Q: What does RPBE//rev-vdW-DF2 give for CdI2-type cobalt(II) bromide (remark: open d shells are described poorly without a U; only collinear orders in a small cell were searched)?
A: The total magnetic moment per formula unit is 3 Bohr magnetons and the highest magnetic moment on any atom is 2.49 Bohr magnetons.
Experimentally, CoBr2 (P-3m1) has an ordered moment of 2.8 μB (hexagonal, for Co, neutron diffraction).

Task: estimate the HSE06 on r2SCAN geometries result for a Ga atom (bonded to 5 O; 3.95 Å from the defect) at an O vacancy (charge 0; the missing O was bonded to 1 In, 1 Ga and 2 Zn; nearest metals Zn at 1.7 Å, Ga at 1.8 Å, Zn at 2.3 Å, In at 2.4 Å and Zn at 2.9 Å) in amorphous InGaZnO4 (cooled at 3 K/ps) (remark: such values missed their lab check; a learned potential made the glass).
Answer: C_Q(⁷¹Ga) -13.9 MHz

Task: estimate the r2SCAN+rVV10 result for a freestanding (210) film of orthorhombic TiO$_2$ (brookite, space group Pbca) with a thickness of 3 cation layers (indexed on a 9.2 × 5.4 × 5.1 Å cell, bare) (remark: the same calculation in HSE06 missed its lab check; the k-mesh can miss a band edge).
Answer: bulk-referenced ionization potential (average of the two surfaces) 7.52 eV

Q: What does r2SCAN give for an O atom (of a hydroxyl; neighbours Ga at 1.91 Å (which has 5 O), In at 2.16 Å (6 O); H at 0.979 Å; 0.98 Å from the defect) at interstitial H (charge +1; as a hydroxyl; nearest metals Ga at 2.4 Å, Ga at 2.7 Å, In at 2.7 Å, Zn at 2.8 Å and Ga at 2.9 Å) in a-InGaZnO (In:Ga:Zn = 2:3:1) (remark: such values missed their lab check; a learned potential made the glass; the sign means little, as η is near 1)?
A: The ¹⁷O quadrupole coupling constant (C_Q) is -5.77 MHz and the electric field gradient asymmetry parameter is 0.88.

Q: What does transition-state theory on optB88-vdW//r2SCAN+rVV10 give for the reaction [S]* + HfCpCl3 → Cl* + [S]Hf(C5H5)Cl2* (HfCpCl3 = trichloro(cyclopentadienyl)hafnium) at a full inhibitor layer of butanethiol (bound by BuSH → C4H9* + S* + ½ H2; 2.7 per nm²) on clean (110) facet of W (1.48 nm² cell, gas at 10 Pa) (remark: not checked against measurements; an unconfirmed saddle; the top may be a constrained point on the way into the layer; with estimated vibrations)?
A: The log10 of the forward rate constant from the adsorbed state (s⁻¹) at 250 °C is 6.2.

Q: What does r2SCAN+rVV10 give for the polar Pca2₁ phase of Hf$_{0.5}$Zr$_{0.5}$O$_2$ with 6.25 cat.% Gd and compensating vacancies on 1.56% of O sites (clamped to the polar phase's (111) plane at 0% biaxial strain, in its own lowest orientation, one quasi-random Hf15Zr15Gd2O63 cell) (remark: not checked against measurements)?
A: The smallest pseudocubic lattice constant is 5.061 Å, the intermediate axis length of the pseudocubic unit cell is 5.100 Å and the length of the longest pseudocubic cell edge is 5.263 Å.

Q: What does RPBE give for diffusion of the interstitial Cu along the Σ13 (510)[001] symmetric tilt grain boundary in rock-salt TiN (remark: not checked against measurements)?
A: The migration activation energy E$_a$,m parallel to [001] is 0.41 eV.

Task: estimate the rev-vdW-DF2 result for cyclo[C(CHCH)CH(O)CHCHCHCH]* on Ru(10$\bar{1}$1) (remark: this method missed its lab check).
Answer: ΔE$_f$ (vs. CH$_4$(g), H$_2$O(g), H$_2$(g)) 5.94 eV

Task: estimate the transition-state theory on rev-vdW-DF2//r2SCAN+rVV10 result for the reaction OH* + EtOH → OEt* + H2O (EtOH = ethanol) on amorphous HfO$_2$ with 6.7×10¹⁴ OH/cm² (1.19 nm² cell, gas at 10 Pa) (remark: this method missed its lab check on sticking probabilities; one patch of a glass that a learned potential made).
Answer: log10(net TOF / s⁻¹) at 150 °C, without competing reactions 4.2, log10(net TOF / s⁻¹) at 250 °C, without competing reactions 4.1, log10(net TOF / s⁻¹) at 350 °C, without competing reactions 3.8 and log10(net TOF / s⁻¹) at 450 °C, without competing reactions 3.4

Q: What does transition-state theory on rev-vdW-DF2//r2SCAN+rVV10 give for the reaction Ru(tmm)(CO)3 → Ru(tmm)(CO)2* + CO (Ru(tmm)(CO)3 = tricarbonyl(trimethylenemethane)ruthenium) at a full inhibitor layer of acetic acid (bound by AcOH + OH* → C2H3O2* + H2O; 3.4 per nm²) on amorphous WO3 with 4.1 OH per nm² (a model of tungsten's native oxide) (1.46 nm² cell, gas at 10 Pa) (remark: not checked against measurements; from a constrained structure, not a true saddle; one patch of a glass that a learned potential made; with estimated vibrations)?
A: The Arrhenius activation energy for reaction from the adsorbed state (250 °C) is 1.53 eV, the log10 of the forward rate constant from the adsorbed state (s⁻¹) at 250 °C is -1.7, the log10(k_−1/s⁻¹) for the reverse step at 250 °C is 9.3 and the log10 of the reaction probability at 250 °C is -15.3.

Q: What does RPBE//rev-vdW-DF2 give for the formation of MoO$_2$Cl$_2$* and NH* from MoO$_2$(NH)Cl$_2$* on the Mo/N-terminated (001) facet of β-phase Mo$_2$N (remark: this method puts whole depositions too far uphill)?
A: The ΔE$_{rxn}$ (species adsorbed separately) is -1.13 eV.

Q: What does optB88-vdW//r2SCAN+rVV10 give for the reaction Ru(EtCp)2 → C14H17Ru* + H* (by C-H scission; Ru(EtCp)2 = bis(ethylcyclopentadienyl)ruthenium) at a full inhibitor layer of pyrrole (bound by pyrrole → C4H4N* + ½ H2; 4.0 per nm²) on clean (111) facet of Cu (1.48 nm² cell) (remark: not checked against measurements; a product has no bond to the surface, and might desorb)?
A: The reaction energy to the adsorbed products, relative to the separated reactants is -0.11 eV.

Q: What does r2SCAN-D4/SMD//B3LYP-D4 give for the aqueous reaction NH3 + SiH2(GeH3)2 → SiH2(NH2)(GeH3) + GeH4 (undissociated molecules at 1 mol/L in pure water, no explicit solvent) (remark: checked against only a few measurements)?
A: The G(products) − G(reactants) at 25 °C is -14.9 kJ mol⁻¹.

Q: What does ωB97M-V without VV10//ωB97X-D3(BJ) give for gaseous RhCp(CO)(OH2) (name: aqua(carbonyl)(cyclopentadienyl)rhodium) (remark: not checked against measurements)?
A: The average static electronic dipole polarizability is 16.6 Å3.

Q: What does r2SCAN give for an O atom (bonded to 1 In, 1 Ga and 1 Zn at 1.82 to 2.17 Å) in a-InGaZnO (In:Ga:Zn = 1:3:2) (defect-free, quenched sample 1) (remark: such values missed their lab check; a learned potential made the glass)?
A: The ¹⁷O quadrupole coupling constant (C_Q) is 5.34 MHz and the electric field gradient asymmetry parameter is 0.25.

Task: estimate the r2SCAN+rVV10 result for an N atom (in C6H18HfN3; bonded to 2 C and Hf) of the adsorbed product of the step O-H* + Hf(NMe2)4 → O-Hf(NMe2)3* + HNMe2 on monoclinic ZrO$_2$($\bar{1}$11) hydroxylated to 4.5 bridged OH groups/nm² (coverage 0.75 per nm²) (remark: the product may have lower forms).
Answer: N-C bond distance 1.45 Å, N-Hf bond distance 2.07 Å and height along the surface normal, measured from the adsorbate-free slab's topmost heavy atom 3.2 Å

Q: What does ωB97M-V//ωB97X-D3(BJ) give for gaseous GeH3Br (name: bromogermane)?
A: The Ge 4p contribution to the orbital occupied by the extra electron at the optimized anion geometry is 44 %, the Br 4p contribution to the orbital occupied by the extra electron at the optimized anion geometry is 26 %, the Ge 4s contribution to the orbital occupied by the extra electron at the optimized anion geometry is 15 %, the H 1s contribution to the orbital occupied by the extra electron at the optimized anion geometry is 11 % and the r$_{rms}$ of the extra electron's orbital in the relaxed anion is 2.2 Å.

Task: estimate the PBEsol result for the perovskite phase of SrTiO$_3$ ((111) film clamped to the lattice of SrVO3, space group P-1, pseudocubic axes a ≤ b ≤ c, single domain at 0 K and fixed strain) (remark: the same calculation in r2SCAN+rVV10 missed its lab check; a very soft mode makes the permittivity uncertain normal to the film; functionals disagree over twofold along one direction; omits the quantum motion that keeps real SrTiO3 non-polar).
Answer: mean static dielectric constant ε$_0$ 497, through-thickness static relative permittivity 800, static ε$_r$ (E ∥ a) 540, ε$_b$(0) 510 and static dielectric constant along c 434

Q: What does PBEsol give for the band of the O-H stretch of OH bonded to Si (the lower in wavenumber of 2 such; one mode per cell) at the reacting site after the step Hf-O-H* + HfCl4 → Hf-O-HfCl3* + HCl (earlier: HfCl4 binds at O-H and loses Cl as HCl, then H2O replaces the grafted group's Cl with OH, releasing HCl (three times)) on α-cristobalite SiO2(101) with 4.9 single silanols per nm² (1.6 nm² cell) (remark: the product may have lower forms)?
A: The ⟨d⟩ of the stretching bonds is 0.979 Å.

Q: What does r2SCAN+rVV10 give for a free-standing β-Ga$_2$O$_3$ (100) slab (C2/m phase) with 6 cation layers (indexed on a 12.2 × 3.0 × 5.8 Å cell, 2×1 cell, with 2 HCl taken up on each face per 35 Å² cell) (remark: not checked against measurements)?
A: The diagonal component of the surface stress tensor along the 6.08 Å cell edge (tension positive) is -2.23 N/m, the surface stress σ$_s$ perpendicular to the 6.08 Å cell vector (negative if compressive) is -1.63 N/m and the magnitude of the surface stress f$_{xy}$ (x along the 6.08 Å cell edge) is 0.00 N/m.

Task: estimate the r2SCAN+rVV10 result for atomic F adsorbed on Ge(100)-(2×1), with one Cl on each dimer atom (coverage 0.78 per nm²) (remark: not checked against measurements; a bond of the surface opens).
Answer: E$_{slab}$+ads − E$_{slab}$ − E$_{ads}$,free -3.31 eV and E$_{ads}$ (vs. ½ F$_2$) -2.45 eV

Task: estimate the rev-vdW-DF2 result for RuH$_2$(PF$_3$)$_3$(a) → RuH$_2$(PF$_3$)$_2$(a) + PF$_3$(a) on the (110) face of CsCl-prototype RuSi terminated by both Ru and Si.
Answer: d$_{TS}$(Ru-P), breaking bond 2.44 Å, transition-state imaginary-mode wavenumber with immobile slab atoms, sign dropped 40 cm-1, net adsorbate charge at the transition state from Bader analysis -0.60 e and ZPE correction to E$_a$,fwd -0.06 eV

Task: estimate the HSE06 result for H interstitial near the amorphous Al$_2$O$_3$/amorphous InGaZnO$_4$ interface (0.5 Å into the amorphous InGaZnO4 from interface 1, bonded to 1 O at charge +1, bonded to 1 Ga + 1 Zn at charge -1) (remark: one site in one model; a metastable level; this method missed its lab check).
Answer: (0/-1) charge transition level above the a-InGaZnO$_4$ VBM 1.85 eV, (0/-1) charge transition level below the CBM of amorphous InGaZnO$_4$ 0.77 eV, (0/-1) charge transition level above the a-Al$_2$O$_3$ VBM 1.46 eV and (0/-1) charge transition level below the CBM of amorphous Al$_2$O$_3$ 3.98 eV

Q: What does optB88-vdW//rev-vdW-DF2 give for epsilon-tantalum nitride (P$\bar{6}$2m, #189) (remark: not checked against measurements)?
A: The enthalpy of formation at 298 K from solid Ta and N$_2$ gas at 1 bar (harmonic approximation) is -1.328 eV per atom.